Crystal & Symmetry & Functional & Heat of formation [eV per atom] \\
\hline
ordered In$_{0.5}$Ga$_{2.5}$AlNP$_3$ & Cm & PBEsol & -0.26 \\